First-principles data

compound; symmetry; functional; remark; enthalpy of mixing ΔH_mix from the Cc end members Ga2Se3 and Ga2Te3 [meV per atom]
Ga2Te2Se; No. 9; OFR2; doubtful: it includes the strain energy of another functional's geometry; 1.886
Ga2TeSe2; No. 1; WC; doubtful: it includes the strain energy of another functional's geometry; 11.00